{"compound": "grain-boundary P in bcc Mo, S3 (112)[1-10] symmetric tilt boundary", "system": "one solute per 0.73 nm² of boundary area", "method": "r2SCAN meta-GGA", "remark": "not checked against measurements", "segregation energy to the free surface, referenced to a substitutional solute in bulk Mo, most favourable site on either fracture surface (negative favours segregation) [eV]": -2.65}